{"compound": "NiCuAl₂(110) surface", "space_group": "Fm3̄m, cubic", "system": "thickness t = 8.2 Å", "method": "DFT-r2SCAN", "density of states within about 0.2 eV of the Fermi level [states/eV per atom]": 0.431}
{"compound": "CdZn₃Se₃Te(112̄0) surface", "space_group": "P3m1, trigonal", "system": "thickness t = 10.3 Å", "method": "HISS", "computed band gap [eV]": 2.51}
{"compound": "MnZnF₄(010) surface", "space_group": "P2₁/c, monoclinic", "system": "thickness t = 7.2 Å", "method": "LDA+U", "remark": "not the ground state", "ionization energy [eV]": 7.42}
{"compound": "HfV₂P(100) surface", "space_group": "Cmcm, orthorhombic", "system": "thickness t = 8.3 Å", "method": "DFT-PBEsol", "density of states within about 0.2 eV of the Fermi level [states/eV per atom]": 0.863}
{"compound": "AgCd₂InS₄", "space_group": "I4̄2m, tetragonal", "system": "point defect Ti_In, site fraction 1/5", "method": "DFT-r2SCAN", "lattice constant a [Å]": 5.865, "lattice constant c [Å]": 11.54, "mean distance from the doped site to its 4 nearest neighbours [Å]": 2.364, "change in volume per atom [%]": -0.772}
{"compound": "Y₃AlN", "space_group": "Cmcm, orthorhombic", "system": "neutral point defect V_Y (14-fold site), 30-atom supercell", "method": "DFT-HSE06", "density of states within about 0.4 eV of the Fermi level [states/eV per atom]": 0.524}
{"compound": "La2Sn2O7", "space_group": "Fd-3m", "system": "Ca substituting for La, 1 in 8", "method": "DFT-HSE06", "remark": "doubtful: it includes the strain energy of another functional's geometry", "substitution energy [eV]": 4.58}
{"compound": "Be₃Zn₃Si₅GeAs₁₂", "space_group": "P1, triclinic", "method": "DFT-PBEsol", "hole mass (harmonic mean over directions) [m_e]": 0.201, "energy of mixing from BeZnSi2As4 and BeZnGe2As4 in the C2 structure [meV/atom]": -0.189}
{"compound": "CaAu₄Ag₂(101) surface", "space_group": "I4/mmm, tetragonal", "system": "thickness t = 12.8 Å", "method": "DFT-HSE06", "work function [eV]": 4.49}
{"compound": "WRh₂Cu(100) surface", "space_group": "I4/mmm, tetragonal", "system": "thickness t = 9.6 Å", "method": "DFT-r2SCAN", "computed band gap [eV]": 0.00}
{"compound": "SrCo₂GeP", "space_group": "I4mm, tetragonal", "system": "neutral point defect Coᵢ, 25-atom cell, μi = μi(pure element)", "method": "DFT-PBEsol", "formation energy [eV]": 1.39}
{"compound": "TaMn₄Zn", "space_group": "F4̄3m, cubic", "system": "neutral point defect Mn_Zn, 24-atom supercell", "method": "PBEsol+DMFT", "largest lasting moment of a d shell in the paramagnet [μB]": 2.726, "largest instantaneous moment of a d shell [μB]": 3.147}